First-principles data

Within HSE, the cesium bismuth uranium oxide CsBiUO6 in Imma, #74 is found to have a calculated bandgap energy of 2.4 eV.
Within HSE, AgHgAl2SbTe3 in Pmm2 is found to have a calculated bandgap energy of 0.7 eV.
Within r²SCAN, the gallium aluminum arsenide GaAl3As4 in I-42m, #121 is found to have a calculated bandgap energy of 1.8 eV. Measurements on Ga0.25Al0.75As (alloy, F-43m) find a band gap of 2.0 eV (300 K, indirect, Schottky barrier photoresponse).
Within DD-r²SCANH with spin-orbit coupling, B2CdO6Pb in R-3, #148 is found to have a calculated bandgap energy of 3.9 eV.
the lithium copper indium telluride LiCuIn2Te4 in I-42m, #121 was studied in DD-r²SCANH with spin-orbit coupling, where its calculated bandgap energy equals 1.1 eV.
Within DD-RSH-CAM with spin-orbit coupling, the magnesium niobium oxide MgNb2O4 in Pnnm, #58 is found to have a calculated bandgap energy of 2.3 eV.
chalcopyrite magnesium silicon nitride was studied in HSE, where its calculated bandgap energy equals 4.8 eV. As measured, MgSiN2 (Pna21) has a band gap of 5.6 eV (X-ray emission and absorption).
Within HSE, iridium diphosphide in Fdd2, #43 is found to have a calculated bandgap energy of 1.1 eV. Experiment gives IrP2 (arsenopyrite, P21/c) an optical gap of 1.1 eV (single crystal, 295 K, contains 0.24 wt% Sn and 0.006 wt% Cu, optical absorption).